Computed values

- Co1 Fe1 (space group Cmme), (110) facet, 9.1 Å film: PW91 (remark: doubtful: it includes the strain energy of another functional's geometry) surface energy σ 2.50 J/m^2
- scheelite-type CaMoO₄ (space group I4₁/a), (001) facet, 8.5 Å film: MACE-MPA-0 (machine-learned potential) surface energy σ 0.48 J/m^2